DFT results

1. La4Y4Sc [I4/mmm], (100) surface, 10.6 Å film: vdW-DF3-opt1 DOS within ~0.2 eV of EF 1.887 states/eV per atom